DFT results

an unsupported 6-cation-layer HfO₂ (101) slab cleaved from the tetragonal P42/nmc phase (indices referred to a 3.6 × 3.6 × 5.2 Å cell, clean surfaces, 2 La substituting for Hf and 1 O vacancy per 45 Å² surface cell, dopants in the second cation layer from the surface) was studied in r2SCAN+rVV10 (remark: not checked against measurements; the doped film is only metastable), where its average ECN of La equals 7.7, its mean lanthanum bond length ⟨d⟩ equals 2.422 Å, its ⟨q_Bader⟩ of La equals 2.14 e, its shortest La–La distance equals 3.55 Å, its min. V_O–La spacing equals 3.99 Å and its average change in the vectors between bonded atoms far from any dopant equals 0.05 Å.